Simulation summary

GGA-PBEsol run on Mg2Al in #15 finished: density of states N(E) averaged over approximately E_F ± 0.2 eV = 0.440 states/eV per atom
r²SCAN run on TiMoCo6 in #123, ordered P4/mmm structure with 67% unlike-atom pairs finished: atomic volume = 11.1 Å^3/atom
rVV10 run on C22H18Cl2N2Pd in #2, at a pressure of 4 GPa finished: wavenumber of the lowest-lying optical phonon at the Brillouin zone centre (negative if imaginary) = 67.86 cm^-1
r²SCAN run on GaAl4N2P3 in #160, under biaxial strain of +0.8% in the (10-10) plane finished: E_strain = 1.386 meV/atom, direction-averaged in-plane stress σ_ip (positive for tension) = 1.761 GPa
PBEsol+DMFT run on CoAgCu6 in #10 finished: largest paramagnetic-state d-shell local moment at long times = 1.336 μ_B, largest instantaneous d-shell magnetic moment = 1.722 μ_B, quasiparticle mass enhancement 1/Z = 3.368
SG4 run on CoNi7Si2Ge2 in Pm finished: density of states N(E) averaged over approximately E_F ± 0.4 eV = 0.462 states/eV per atom
rev-vdW-DF2 run on W2SSe2Te in #156, +1.6% biaxial strain in (0001), no Poisson relaxation finished: theoretical VBM–CBM gap = 0.32 eV
r²SCAN run on Zr2Ti2Si3GeTe4 in Cc (remark: doubtful: it includes the strain energy of another functional's geometry) finished: formation energy from the elements = -0.74 eV atom⁻¹
r²SCAN run on elpasolite Cs2KCrF6 finished: bulk elastic modulus = 41 GPa
HISS run on ScTe in P63/mmc, +1.5% biaxial strain in the (10-10) plane, other dimensions held finished: theoretical VBM–CBM gap = 0.00 eV
TM run on CeTeF in #194 finished: density of states N(E) averaged over approximately E_F ± 0.2 eV = 1.947 states/eV per atom, spin polarization P close to the Fermi level = 99.54 %, maximum spin magnetic moment on a single atom = 0.957 μ_B
LAK run on KCuBi2O2Se2 in #115 (remark: doubtful) finished: directionally averaged hole effective mass (harmonic mean) = 0.948 m₀
rVV10 run on V2ReS6 in Cm, -1.5% uniaxial strain along [010] finished: atomic volume = 17.4 Å^3/atom
HSE run on BeCd3S2Se2 in #160 finished: theoretical minimum direct band gap = 1.823 eV
GGA-PBEsol run on Li10Zn4O9 in #137, under biaxial strain of +1.5% in the (001) plane finished: electron effective mass = 0.49 m₀
GGA-PBEsol run on NiW3 in #225 finished: VRH shear modulus G = 40.97 GPa, Hill-averaged Young's modulus = 117.4 GPa, elastic tensor component C11 = 289.7 GPa, elastic tensor component C12 = 289.0 GPa, elastic tensor component C44 = 135.0 GPa, ν_VRH = 0.432